Sr₃Ti₂O₇ in the Ruddlesden-Popper structure with 4 substitutional Ca on the Sr sublattice per 2-formula-unit cell, lowest arrangement found, stress-free, space group Cmc21 by r2SCAN+rVV10 (remark: not checked against measurements) => largest displacement of O from its ideal site 0.36 Å
Ba-alloyed SrTiO₃ perovskite with 1 Ba on the Sr sublattice per 4 formula units, (110) film at -2% biaxial strain, space group Pmm2 by r2SCAN+rVV10 (remark: not checked against measurements; for one orientation of the dopants; its symmetry isn't settled) => largest displacement of O from its ideal site 0.04 Å
Si-alloyed BaTiO₃ perovskite with 1 Si on the Ti sublattice per 8 formula units, stress-free, space group Cm by r2SCAN+rVV10 (remark: not checked against measurements; functionals give different space groups) => largest displacement of O from its ideal site 0.21 Å
perovskite (SrTiO₃)_8 cell with 1 Sr missing and Nb occupying 2 of the Ti positions, lowest-energy configuration found, zero stress, space group P2 by r2SCAN+rVV10 (remark: not checked against measurements) => largest displacement of O from its ideal site 0.34 Å